First-principles data

| compound | space group | theory | net magnetization [μ_B/atom] |
|---|---|---|---|
| CaY3CO3 | Pm-3m | DFT-r2SCAN | 0.0 |
| LiVRuSi | P4/nmm, No. 129 | DFT-r2SCAN | 0.0 |
| NaGdTaNbO7 | Imma, No. 74 | DFT-r2SCAN | 0.0 |
| cerium oxyselenide (Ce2O2Se) | Pnnm, No. 58 | DFT-r2SCAN | 0.4 |